Computed values

r²SCAN run on amorphous InGaZnO₄ generated with a cooling rate of 3 K/ps, O atom (bonded to 1 In and 2 Ga; 3.63 Å from the defect) at interstitial H (charge -1; as H on metal; nearest metals Ga at 1.6 Å, Zn at 2.0 Å, Ga at 2.7 Å, Ga at 2.8 Å and Zn at 3.0 Å) (remark: such values missed their lab check; a learned potential made the glass; usually not the lowest form at this charge) finished: ¹⁷O QCC (C_Q) = 5.15 MHz, η_Q = 0.83